## potassium titanium oxide K<sub>2</sub>Ti<sub>3</sub>O<sub>7</sub> [P2<sub>1</sub>/m, No. 11]
DFT-r2SCAN results
bulk modulus: 99 GPa

## Ca8Mn3N8 [C2/m], (010) surface
DFT-r2SCAN results
surface energy: 0.83 J/m2

## Y-Ti-Ir compound YTi<sub>2</sub>Ir<sub>2</sub> [I4/mmm, No. 139], (105) surface plane
DFT-r2SCAN results
work function: 3.48 eV

## potassium copper chloride K<sub>2</sub>CuCl<sub>5</sub> [Pnma, No. 62]
r2SCAN+rVV10 results
density: 2.72 g/cm³
energy above competing phases: 26 meV/atom
cohesive energy: 3.04 eV/atom

## GeIr<sub>2</sub>O<sub>6</sub> [C2/m, No. 12]
r2SCAN+rVV10 results
shear modulus: 147 GPa
Young's modulus: 373 GPa

## tantalum nitride Ta<sub>2</sub>N [P-31m, No. 162], neutral point defect V<sub>N</sub>
DFT-r2SCAN results
change of the net moment by a vacancy: 0.00 μB

## alpha-NbO<sub>2</sub> [I4<sub>1</sub>/a, No. 88]
DFT-HSE06 results
calculated least direct gap: 1.64 eV
calculated band gap with spin-orbit coupling: 1.49 eV
experiment: band gap 0.88 eV

## barium yttrium chloride BaYCl<sub>5</sub> [C2/c, No. 15]
derived from HSE06, and from the study of self-trapping (r2SCAN, with the carrier's self-interaction removed), with any spin-orbit correction results
calculated band gap, with any spin-orbit shift, less the depth of the self-trapped hole's level: 2.91 eV

## gallium hafnium nitride GaHf<sub>6</sub>N<sub>4</sub> [Cmcm, No. 63]
DFT-r2SCAN results
shear modulus: 125 GPa
Young's modulus: 315 GPa

## scandium zirconium nitride Sc<sub>5</sub>Zr<sub>4</sub>N<sub>10</sub> [C2/m, No. 12], (20-1) surface plane
DFT-r2SCAN results
surface energy: 1.35 J/m2

## LiAlGeSe<sub>4</sub> [I-4, No. 82]
DD-RSH-CAM with spin-orbit coupling results
calculated excess of the least direct gap over the band gap by DD-RSH-CAM: 0.63 eV

## tungsten aluminum boride WAlB [Cmcm, No. 63], (010) surface plane
the study of adsorption in BEEF-vdW (on RPBE's structures) results
spread of the adsorption energy of H over BEEF-vdW's ensemble: 0.14 eV
spread of the adsorption energy of CO over BEEF-vdW's ensemble: 0.31 eV
spread of the adsorption energy of H less that of CO over BEEF-vdW's ensemble: 0.25 eV

## tungsten nickel silicide W<sub>2</sub>Ni<sub>3</sub>Si [P6<sub>3</sub>/mmc, No. 194], (10-10) surface plane
DFT-r2SCAN results
surface energy: 3.08 J/m2

## calcium iron iridium oxide Ca<sub>2</sub>FeIrO<sub>6</sub> [P2<sub>1</sub>/c, No. 14]
DFT-HSE06 results
calculated band gap: 1.30 eV

## scandium tin antimonide Sc<sub>2</sub>SnSb [Cmcm, No. 63], point defect Zn<sub>i</sub>
DFT-r2SCAN results
binding energy of one added Zn atom: -0.63 eV
voltage for one added Zn atom: -0.31 V
volume that one added Zn atom takes up: 15.4 Å³
change of the cell's net moment with one Zn atom added: 0.00 μB

## scandium selenide Sc<sub>3</sub>Se<sub>4</sub> [C2/m, No. 12]
r2SCAN+rVV10 results
elongation of the equilibrium shape: 1.06
flatness of the equilibrium shape: 1.12
share of the equilibrium shape on its main form of face: 58 %
mean surface energy of the equilibrium shape: 0.624 J/m²
formation energy of a 5 nm particle: -1.855 eV per atom
sphericity of the equilibrium shape: 0.84

## BiBO<sub>3</sub> [P2<sub>1</sub>/c, No. 14], (100) surface plane
band alignment (HSE06, as a correction to r2SCAN+rVV10) results
margin for making hydrogen at pH 7 by HSE06: 2.42 eV
margin for making oxygen at pH 7 by HSE06: 0.82 eV
limiting margin for splitting neutral water by HSE06 at the most stable face: 0.82 eV

## Fe<sub>2</sub>B<sub>2</sub>O<sub>5</sub> [P-1, No. 2]
r2SCAN+U results
bulk modulus: 130 GPa

## C<sub>6</sub>Te<sub>2</sub>F<sub>12</sub> [P2<sub>1</sub>/c, No. 14], (011) surface plane
DFT-r2SCAN results
ionization energy: 6.38 eV

## Nd<sub>3</sub>IO<sub>7</sub> [C222<sub>1</sub>, No. 20]
DFT-r2SCAN results
electronic permittivity by r2SCAN: 4.97

## AgGeSiP<sub>3</sub> [Cm, No. 8], point defect H<sub>i</sub>
the study of a defect (r2SCAN, against HSE06's band edges) results
defect's formation energy in mid-gap, under the growth that favours it: 1.50 eV

## Mg16Sn16SbAs16P15 [C2]
HSEsol results
net moment: 0.00 μB/atom

## InBi2Te [P4/mmm]
r2SCAN+rVV10 results
calculated band gap: 0.00 eV

## strontium hafnium tungsten oxide Sr<sub>24</sub>Hf<sub>3</sub>WO<sub>32</sub> [P4/mmm, No. 123]
DFT-HSE06 results
calculated band gap: 1.57 eV